Simulation summary

1T-PtS2, Zn substitutional on Pt, site fraction 1/9 by HSE06 => calculated gap between filled and empty levels 0.000 eV
H6Na4Ru in #167, Mn substitutional on Ru, site fraction 1/4 by HSE06 => calculated gap between filled and empty levels 2.427 eV, net spin moment of the cell 1 μB, largest spin moment on one atom 1.055 μB
HfCoP in Pnma, neutral Hf-on-Co antisite, 24-atom cell by r2SCAN+rVV10 (remark: doubtful: the moment doesn't fit the electron count, so bands are partly filled on this k-mesh) => calculated gap between filled and empty levels 0.000 eV
ordered In0.2Al0.8As0.4Sb0.6 in #160, S substitutional on As (site 1 of 2), doped with 12.5% sulfur by PBEsol (remark: doubtful: the moment doesn't fit the electron count, so bands are partly filled on this k-mesh) => calculated gap between filled and empty levels 0.000 eV
AlCoMn2 in #216 by HSE06 (remark: doubtful: the moment doesn't fit the electron count, so bands are partly filled on this k-mesh) => calculated gap between filled and empty levels 0.000 eV, largest spin moment on one atom 3.819 μB
Pb2AuI7 in P-1 by PBEsol => calculated gap between filled and empty levels 0.877 eV
CGe6Si5Sn2 in #1, neutral Ge vacancy (site 2 of 6), 28-atom simulation cell by r2SCAN+rVV10 => calculated gap between filled and empty levels 0.000 eV
B-type Gd2O3, Eu substitutional on Gd (site 2 of 3), site fraction 1/12 by PBE0 => calculated gap between filled and empty levels 4.180 eV, net spin moment of the cell 83 μB, largest spin moment on one atom 6.926 μB
ordered Sn0.4375Ge0.4375Si0.125 in #156, In substitutional on Ge (site 3 of 7), site fraction 1/21 by HSE06 => calculated gap between filled and empty levels 0.000 eV
B20 RuGe in P213, C substituting for Ge, 1 in 16 by SOGGA => calculated gap between filled and empty levels 0.036 eV
3R-CuLaO2, Cr substitutional on Cu, site fraction 1/8 by PBEsol => calculated gap between filled and empty levels 0.492 eV
Ga7P4Sb3 in #8, Si substitutional on Sb (site 1 of 3), site fraction 1/9 by r2SCAN => calculated gap between filled and empty levels 0.000 eV
ordered In0.8Al0.2As0.6Sb0.4 in #1 by HSEsol => calculated gap between filled and empty levels 0.154 eV
Al5As2InSb4 in #156, Sn substitutional on Sb (site 3 of 4), site fraction 1/12 by HSE06 => calculated gap between filled and empty levels 0.000 eV
ordered Ga0.5Al0.5O in #166 by HSE06 => calculated gap between filled and empty levels 0.096 eV
SbS in P-3m1, Te substituting for Sb (site 2 of 3), 1 in 18 by r2SCAN+D4 => calculated gap between filled and empty levels 0.000 eV
Li3IrO4 in P-1 by HSE06 => calculated gap between filled and empty levels 2.043 eV, largest spin moment on one atom 1.193 μB
AlGa2In3N6 in #3, neutral N vacancy (next to 2 Ga and 2 In), 24-atom simulation cell by DD-PBE0 => calculated gap between filled and empty levels 0.000 eV
GePdRuSi in #31, Zn substitutional on Si, site fraction 1/8 by HSE06 => calculated gap between filled and empty levels 0.000 eV
thortveitite-type Ge2In2O7, Mo substitutional on In, site fraction 1/6 by CAM-B3LYP => calculated gap between filled and empty levels 4.485 eV, net spin moment of the cell 3 μB, largest spin moment on one atom 2.022 μB
In2NP in #156, neutral N vacancy (site 3 of 3), 36-atom simulation cell by r2SCAN+D3(BJ) => calculated gap between filled and empty levels 0.000 eV
GeHfO4 in #88, Ir substitutional on Ge, doped with 12.5% iridium by r2SCAN => calculated gap between filled and empty levels 0.691 eV
In2Ga2PSb3 in Amm2, neutral P-on-Ga antisite (next to 4 Sb), 32-atom cell by PBEsol => calculated gap between filled and empty levels 0.000 eV
In3Ga2As3Sb2 in I-4m2 by PBEsol => calculated gap between filled and empty levels 0.000 eV